Computed values

formula, case, theory, remark, "lowest resonant phonon-scattering frequency (sharp or broad, from the scattering phase shifts) [THz]"
α-gallium nitride, "Li_Ga, charge state 0, 2 unpaired spins", r2SCAN + T-matrix, not checked against measurements; leaves out scattering by the defect's spin or reorientation; the change in the bonds probably reaches beyond the atoms calculated; sensitive to a small gap between the defect's levels, 3.8